Computed values

TASK gives C on Si's site near the interface of SiO2 on the polar faces of 4H-SiC (3.8 Å into the 4H-SiC from interface 2, the C face, (000-1), of 4H-SiC against SiO2) (remark: one site in one model; one charge is only metastable; its depth differs with its charge; the same calculation in HSE06 missed its lab check) a thermodynamic transition level ε(+1/0) relative to the 4H-SiC valence band maximum of -0.44 eV.